DFT results

Q: What does rMS-RPBEl give for Ge3C (R3m)?
A: The D(E) averaged from about 0.2 eV below to about 0.2 eV above EF is 0.119 states/eV per atom.

Task: estimate the GGA-PBEsol result for Be5Zr (P6/mmm).
Answer: D(E) averaged from about 0.2 eV below to about 0.2 eV above EF 0.285 states/eV per atom, isotropically averaged Drude plasma energy 3.435 eV, ωp (basal plane) 3.397 eV, Drude ħω_p (c-axis component) 3.509 eV, mean ρ0 × λ over crystal directions 19.75 10⁻¹⁶ Ω m² and ab-plane ρ × λ 20.05 10⁻¹⁶ Ω m²

Q: What does vdW-DF3-opt1 give for CoPdO2 (R-3m) (at the lattice parameters of RhPdO2)?
A: The D(E) averaged from about 0.2 eV below to about 0.2 eV above EF is 0.395 states/eV per atom and the mean Fermi velocity ⟨vF⟩ is 2.598 10⁵ m/s.

Task: estimate the GGA-PBEsol result for CaGaIn5 (P4/mmm).
Answer: D(E) averaged from about 0.2 eV below to about 0.2 eV above EF 0.395 states/eV per atom

Q: What does GGA-PBEsol give for CoSi (C2/m) (remark: doubtful: it relaxed to a cell whose proportions differ from the given one's by over 8%)?
A: The D(E) averaged from about 0.2 eV below to about 0.2 eV above EF is 0.735 states/eV per atom and the mean Fermi velocity ⟨vF⟩ is 3.498 10⁵ m/s.

Q: What does r2SCAN+rVV10 give for Ge2SSe2Te (P3m1)?
A: The D(E) averaged from about 0.2 eV below to about 0.2 eV above EF is 0.322 states/eV per atom.

Q: What does optB88-vdW give for Hf2Ge (I4/mcm) (+1% uniaxial strain along [110])?
A: The D(E) averaged from about 0.2 eV below to about 0.2 eV above EF is 0.349 states/eV per atom, the strain energy Es is 1.234 meV atom⁻¹ and the uniaxial stress σ (positive in tension) is 1.977 GPa.

Task: estimate the r²SCAN result for CaScSe2 (R-3m).
Answer: D(E) averaged from about 0.2 eV below to about 0.2 eV above EF 0.488 states/eV per atom, mean Fermi velocity ⟨vF⟩ 4.618 10⁵ m/s, isotropically averaged Drude plasma energy 3.961 eV, ωp (basal plane) 4.304 eV, Drude ħω_p (c-axis component) 3.165 eV and mean ρ0 × λ over crystal directions 17.42 10⁻¹⁶ Ω m²

Q: What does WC give for TaVGa2 (Amm2) (+1.6% isotropic strain within the (001) plane)?
A: The D(E) averaged from about 0.2 eV below to about 0.2 eV above EF is 0.369 states/eV per atom and the mean Fermi velocity ⟨vF⟩ is 3.268 10⁵ m/s.

Task: estimate the r2SCAN+SOC result for La2AgIn3 (P3m1).
Answer: D(E) averaged from about 0.2 eV below to about 0.2 eV above EF 0.162 states/eV per atom

Task: estimate the HSE result for HfZr2Rh (P4/mmm).
Answer: D(E) averaged from about 0.2 eV below to about 0.2 eV above EF 0.797 states/eV per atom, mean Fermi velocity ⟨vF⟩ 3.745 10⁵ m/s, arithmetic mean of the Voigt and Reuss shear moduli 45.34 GPa, Young's modulus (Voigt–Reuss–Hill average) 121.7 GPa, elastic stiffness constant C11 194.4 GPa and elastic stiffness constant C12 109.2 GPa

Q: What does WC give for Y6InSnC2 (Fm-3m)?
A: The D(E) averaged from about 0.2 eV below to about 0.2 eV above EF is 0.307 states/eV per atom.